A Si dangling bond (backed by three Si, a model of the Pb1 centre) near the interface of SiO2 on Si(001) (model 3) (1.0 Å into the Si from interface 1, total charge 0, reaction: Si-H → bare Si + H in a nearby bond) was studied in r²SCAN (remark: one path at one site in one model; the same calculation in HSE06 missed its lab check), where its forward barrier equals 2.51 eV, its reverse barrier equals 0.54 eV and its reaction energy (final less initial state) equals 1.97 eV.
Within r2SCAN+rVV10, the etch step (*O)3Si(CH3) + HF(g) + NH3(g) → (*O)2SiF(CH3) + *OH + NH3(g) (HF breaking the Si-O back bond, with NH3 as the proton's relay) on amorphous SiO2 functionalized with Si-CH3 at 4.1 groups per nm² (initial d(Si-O) = 1.61, 1.64, 1.66 Å and d(Si-C) = 1.84 Å at the reacting Si, 1.66 Å bond broken, cell area 1.45 nm²) (remark: one patch of a glass that a learned potential made; one site of one small amorphous model) is found to have a highest occupied level of the slab (before the step, relative to vacuum) of -7.25 eV and a lowest unoccupied level of the slab (before the step, relative to vacuum) of -1.11 eV.
The reaction C5H10F3OSi* + H* → C5H11F3OSi at a full inhibitor layer of (dimethylamino)dimethyl(3,3,3-trifluoropropyl)silane (bound by SiMe2(C2H4CF3)(NMe2) + H* → SiC5H10F3* + C2H7N; 1.8 per nm²) on non-crystalline Al2O3 with 7.2 surface OH groups per square nanometer (1.11 nm² supercell) was studied in transition-state theory on r2SCAN+rVV10 (remark: this method missed its lab check on layers' densities and losses; one patch of a glass that a learned potential made; the slab has a lower form), where its log10 of the net rate per site in s⁻¹, ignoring competing reactions (150 °C) equals -10.1, its log10 of the net rate per site in s⁻¹, ignoring competing reactions (250 °C) equals -4.5, its log10 of the net rate per site in s⁻¹, ignoring competing reactions (350 °C) equals -0.7 and its log10 of the net rate per site in s⁻¹, ignoring competing reactions (450 °C) equals 2.0.
The recoil ejection of SiH2 from the surface of Si(111), with one H on each top Si atom, then modified (added H: 3.5 per nm²) (COM kick to SiH2 along the outward normal, E_recoil = 6.554 eV, 2 Si-Si bonds to slab, group's Si at depth 0.94 Å from topmost atom, A_cell = 1.15 nm², T = 0 K, one run) was studied in r2SCAN molecular dynamics, where its largest displacement in the slab (as the SiH2 comes clear) equals 0.45 Å.
Within binary-encounter-Bethe (BEB) theory on Hartree-Fock orbitals with an ωB97M-V threshold, gaseous MoF4(NH2) (name: amidotetrafluoromolybdenum) (remark: not checked against measurements; Hartree-Fock's electronic state may differ from DFT's) is found to have a total electron-impact ionization cross section at 70 eV of 8.68 Å², a total electron-impact ionization cross section at 100 eV of 9.35 Å², a total electron-impact ionization cross section at 200 eV of 8.61 Å², a total electron-impact ionization cross section at 500 eV of 5.70 Å² and a total electron-impact ionization cross section at 1000 eV of 3.63 Å².
Within r2SCAN+rVV10, the reaction Si-N + NH3 → Si-NH2 + H-N of one molecule with one Si-N bond in Si2N2O glass (one representative bond, d(Si–N) = 1.72 Å, forming ∠Si–N–Si = 118° and 128°, attacked Si bound to 4 N, leaving N to 3 Si) (remark: a learned potential made the glass; other bonds change too; the attacked bond doesn't fully break) is found to have a zero-point correction to the reaction energy (from the free gas and the empty glass) of 0.17 eV.
Within B2GP-PLYP-D3(BJ)//ωB97X-D3(BJ), the gas-phase dissociative ionization e⁻ + Si(NMe2)2(OEt) → Si(NMe2)(OEt)⁺ + NMe2 + 2 e⁻ (remark: not checked against measurements) is found to have a thermochemical threshold energy at 0 K of 9.73 eV.
A Zn atom (bonded to 4 O; 2.38 Å from the defect) at interstitial H (charge -1; as a hydroxyl; nearest metals Zn at 2.4 Å, Zn at 2.5 Å, Ga at 2.5 Å, Zn at 2.9 Å and Zn at 3.1 Å) in melt-quenched amorphous InGaZnO4 (quench rate 270 K/ps) was studied in LAK on r2SCAN geometries (remark: such values missed their lab check; a learned potential made the glass; metals trap two of the electrons, and in HSE06 such forms are almost never as stable as charge +1), where its quadrupole coupling C_Q of ⁶⁷Zn equals -19.7 MHz.
Within PBEsol ΔSCF on r2SCAN+rVV10 geometries, an N atom (bonded to 2 C and Ti; one of 2 alike) of intact adsorbed Ti(NMe2)4 on (2×2)-O_hcp/Ru(0001) at θ_O = 0.25 (areal coverage of 0.99 per square nanometer) (remark: not checked against measurements) is found to have a core-level N 1s binding-energy shift (relative to N bonded to 2 C and Ti in gaseous Ti(NMe2)4, after adding the adsorbate-free surface's work function) of 0.54 eV.
the gas-phase dissociation nBuSH⁺ → CH2CH2SH⁺ (rearranged) + C2H5 (parent molecule: 1-butanethiol) was studied in ωB97M-V//ωB97X-D3(BJ) (remark: not checked against measurements), where its dissociation energy at 0 K equals 1.37 eV.
Within r2SCAN-D4//ωB97X-D3(BJ), the gas-phase ion-pair dissociation e⁻ + ZnHBr → ZnH⁺ + Br⁻ + e⁻ (remark: not checked against measurements) is found to have a thermochemical threshold energy at 0 K of 8.85 eV.
Within HSE06 (relaxed in HSE06), an H at an O vacancy site in amorphous In Ga oxide with In and Ga in the atomic ratio 3:1 (remark: a learned potential made the glass; not checked against measurements; the RPA puts such levels lower in energy; leaves out sites that trap nothing; some of its traps are shallow in r2SCAN, and may ionise in a larger cell) is found to have a standard deviation over sites of the transition level (+1/-1) of 0.35 eV and a standard deviation over sites of the transition level (+1/-1, after any downhill hop at each charge) of 0.37 eV.
S on the O site in magnesium monoxide (space group Fm-3m, cubic) (lowest-energy configuration for each charge state) was studied in HSE (remark: the supercell may bias an open shell's anisotropy; not checked against measurements), where its lowest principal value of the elastic dipole (positive if it expands the crystal) (charge +1, Fermi level at the valence band top) equals 12.1 eV, its middle principal value of the elastic dipole (positive if it expands the crystal) (charge +1, Fermi level at the valence band top) equals 17.0 eV and its highest principal value of the elastic dipole (positive if it expands the crystal) (charge +1, Fermi level at the valence band top) equals 21.5 eV.
Within PBE0-D3(BJ), gaseous Ag(NEt2) is found to have a dipole moment of 2.42 D, a HOMO energy of -5.10 eV, a calculated HOMO-LUMO gap of 2.85 eV, a zero-point energy of 358.7 kJ/mol, a standard entropy at 298 K of 380 J/(mol K) and a harmonic wavenumber of the strongest infrared band of 2907 cm-1.
an additional O atom in a-W4N (1 cell, minimum-energy site, neighbor distances d(W) = 2.05, 2.06, 2.10, 2.16 Å, excl. ZPE) was studied in r²SCAN (remark: not checked against measurements; a learned potential made the glass), where its solution energy at the most stable site (per atom, from triplet O2 gas) equals -2.94 eV.
Within r2SCAN+rVV10//rev-vdW-DF2, the dissociation of adsorbed IrH(PF3)2 into adsorbed Ir(PF3)2 and H on Ir(111) (remark: the same calculation in rev-vdW-DF2 missed its lab check) is found to have an activation barrier from the adsorbed reactant of 0.15 eV.
Within RPBE ΔSCF on r2SCAN+rVV10 geometries, a surface Co atom (bonded to 7 Si, and to Si of the adsorbate; 0.5 Å below the adsorbate-free surface's top heavy atom) beside reacted SiH2Cl2 (split into ClH2Si (on Co and Si) and Cl (on Co and Si)) on adsorbate-free (111) surface of CoSi2 with Si/Co/Si as its top three atomic layers (areal coverage of 0.91 per square nanometer) (remark: its lab check passed, but had no case like this; other products may be lower) is found to have a core-level Co 2p3/2 binding-energy shift (relative to the substrate's own line) of 0.31 eV.
N out-diffusion at the Ta(110) surface (initial state: most stable subsurface site down to 2.15 Å, final state: most stable surface site, 1.6 N atoms nm⁻²) was studied in BEEF-vdW + harmonic transition-state theory on rescaled rev-vdW-DF2 geometries and vibrations, where its log10 of the rate constant in s⁻¹ (200 °C) equals 5.6, its log10 of the rate constant in s⁻¹ (300 °C) equals 6.9 and its log10 of the rate constant in s⁻¹ (400 °C) equals 7.9.
Within a mean-field microkinetic model on optB88-vdW//rev-vdW-DF2 (worse than guessing on published processes), thermal ALD of RuAl on Al-terminated RuAl(100) from Ru(EtCp)2, then Al(N(CH3)2)3, then H2 (doses: 10 Pa for 2 s then 100 Pa for 10 s then 100 Pa for 10 s, with 5 s purges) (remark: this model missed its lab check; depends on steps whose barriers are unknown; the model has no sink for the precursor's carbon, so any that stays limits growth; the cycles deposit an excess of the co-reactant's metal, with solid C favoured; the co-reactant alone keeps depositing its own metal) is found to have a net Al growth per cycle (300 °C) of 34 atoms/nm², a net Ru growth per cycle (300 °C) of 0.00 atoms/nm², a net Al growth per cycle (400 °C) of 4100 atoms/nm² and a net Ru growth per cycle (400 °C) of 0.00 atoms/nm².
V_O in amorphous Ga-Zn-O (Ga:Zn = 1:2 at. ratio) (156-atom model no. 1) was studied in r2SCAN + transition-state theory (remark: a learned potential made the glass; not checked against measurements), where its log10 of the defect's diffusivity in cm²/s (at 100 °C, Fermi level at the conduction band minimum, with trapping at charge 0) equals -19.7, its log10 of the defect's diffusivity in cm²/s (at 200 °C, Fermi level at the conduction band minimum, with trapping at charge 0) equals -16.0, its log10 of the defect's diffusivity in cm²/s (at 300 °C, Fermi level at the conduction band minimum, with trapping at charge 0) equals -13.6 and its log10 of the defect's diffusivity in cm²/s (at 400 °C, Fermi level at the conduction band minimum, with trapping at charge 0) equals -11.9.
Within transition-state theory on r2SCAN-D4//PBE0-D3(BJ), the gas-phase reaction Te(NiPr2)2 → TeH(NiPr2) + iPrN=CMe2 (remark: not checked against measurements; the program warned about an electronic state) is found to have a log10 of the high-pressure rate constant in s⁻¹ (200 °C) of -3.0, a log10 of the high-pressure rate constant in s⁻¹ (300 °C) of -0.1 and a log10 of the high-pressure rate constant in s⁻¹ (400 °C) of 1.9.
Within PBEsol + SOC + Boltzmann transport, IrAl(110) (CsCl structure type) with a single Si atom adsorbed per surface supercell (surface cell area 101 Å²) (remark: the same calculation in r2SCAN missed its lab check on pure metals; a wider cell would probably scatter more) is found to have a diffuseness 1 - p of electron scattering (share of drift momentum lost, 0 if specular) of 0.284, an added resistivity times thickness per surface of a thick film (averaged over current directions) of 12.34 μΩ cm nm, an added resistivity times thickness per surface of a thick film (current along [001]) of 8.18 μΩ cm nm, an added resistivity times thickness per surface of a thick film (current along [1-10]) of 16.38 μΩ cm nm, a diffuse-scattering cross-section per defect of 9.2 Å² and a rise in resistivity times thickness over the clean surface's, scaled to one defect per nm² of 3.98 μΩ cm nm.
The reaction O-H* + Ta(NtBu)(NEt2)3 → O-Ta(NtBu)(NEt2)2* + HNEt2 (first ligand exchange) on La2O3 (0001) (hexagonal, hydroxylated, 10.0 OH/nm²) (1.20 nm² surface cell) was studied in ωB97M-V//r2SCAN+rVV10 (remark: not checked against measurements), where its adsorption energy before reaction (negative if bound) equals -1.70 eV, its reaction energy (from the separated reactants to the separated products) equals -2.08 eV, its reaction energy (from the separated reactants to the separated products, at the best site found) equals -2.33 eV and its reaction energy (from the separated reactants to the adsorbed products, before desorption) equals -1.42 eV.
Within r²SCAN, ZrIr (space group Cmcm) (remark: not checked against measurements) is found to have a share of the Fermi surface area (open sheets) of 87 % and a share of the Fermi surface area (closed hole pockets) of 13 %.
Within B3LYP-D4/C-PCM with no outer waters, aqueous [In(C3H2O4)2(H2O)2]⁻ (octahedral, singlet, ligand bound by 4 carboxyl O; ligand, in any protonation state: malonate) (remark: a structure keeps a stray imaginary mode) is found to have a highest harmonic wavenumber of 3805 cm-1.
Within ωB97M-V/C-PCM//B3LYP-D4, the aqueous cleavage of the Si-N bond of Si(NH2)2F-NHSiH3 (a cluster model of silicon nitride) by water (helped by F⁻) (3 further explicit waters, etchant at 1 mol/L, associative path) (remark: this method missed its lab check) is found to have a Gibbs energy of the third intermediate relative to the separated reactants (adduct, 25 °C) of 48.5 kJ/mol, a Gibbs energy of the fourth transition state relative to the separated reactants (Si-N breaks, 25 °C) of 51.2 kJ/mol and a Gibbs energy of the product complex relative to the separated reactants (25 °C) of -35.1 kJ/mol.
The reaction Zr(PMe3)* + PMe3(g) → Zr(PMe3)2* at a top Zr atom (originally bonded to 6 F) on β-ZrF4 (100) facet (1.54 nm² surface cell) was studied in ωB97M-V//r2SCAN+rVV10 (remark: not checked against measurements; a state may be metastable), where its reaction energy of the ligand's uptake equals -0.47 eV.
Within rev-vdW-DF2, AlH(CH3)2Cl(ads) → AlH(CH3)Cl(ads) + CH3(ads) on mixed-terminated (Al/Rh) RhAl(110) (remark: this method puts whole depositions too far uphill; a bond is so stretched that an adsorbate may be little more than its pieces) is found to have a reaction energy (each species adsorbed separately) of -0.18 eV.
The reaction Hf-O + H2 → Hf-H + H-O of one molecule with one Hf-O bond in HfO2 glass (at the bond site of the lowest-energy saddle point identified) was studied in rev-vdW-DF2 on r2SCAN+rVV10 geometries (remark: barely checked against measurements; a learned potential made the glass; probably about 0.2 eV too low, to judge by coupled cluster on molecules; the search is unsure in glasses with a metal; the attacked bond doesn't fully break; a higher saddle may lie on the way), where its activation barrier (from the molecule's lowest state beside the bond) equals 0.67 eV.
Within LC-ωPBE-D3(BJ)/SMD//B3LYP-D4, the aqueous cleavage of the Si-O bond of Si-OH at a corner of the cube Si8O12, whose other corners bear H (a cluster model of SiO2) by HF2⁻ (3 extra explicit H2O, [etchant] = 1 M, associative pathway) (remark: this method missed its lab check) is found to have a Gibbs energy of the reactant complex relative to the separated reactants (25 °C) of 19.8 kJ/mol, a Gibbs energy of the intermediate relative to the separated reactants (adduct, 25 °C) of 11.7 kJ/mol, a Gibbs energy of the second transition state relative to the separated reactants (Si-O breaks, 25 °C) of 63.3 kJ/mol and a Gibbs energy of the product complex relative to the separated reactants (25 °C) of -16.1 kJ/mol.
Within transition-state theory on rev-vdW-DF2//r2SCAN+rVV10, the reaction [C5H14NSi]* + SiH2(NEt2)2 → NEt2* + [C5H14NSi]SiH2(NEt2)* (SiH2(NEt2)2 = bis(diethylamino)silane) at a full inhibitor layer of (dimethylamino)trimethylsilane (bound by SiMe3(NMe2) → SiC5H14N* + ½ H2; 2.0 per nm²) on bare (110) face of molybdenum (surface cell area 1.54 nm², p = 10 Pa) (remark: not checked against measurements; from a constrained structure, not a true saddle; with estimated vibrations) is found to have a log10 of the rate constant of the reaction from the adsorbed state in s⁻¹ (250 °C) of -20.0.
Within LC-ωPBE, a Ge2Si≡Si• center near the interface of HfO2/SiO2 with Si0.75Ge0.25(001) coherently strained to Si (0.6 Å into the Si0.75Ge0.25 from interface 4, the lower (001) face of Si0.75Ge0.25 against SiO2, total charge 0, reaction: Si• + H2 → Si-H + H) (remark: one path at one site in one model; the released atom ends up bonded, not free; an end point may not be fully relaxed; more than one step, with one saddle converged; the path dips below its end; the same calculation in HSE06 missed its lab check) is found to have a reverse barrier of 0.31 eV.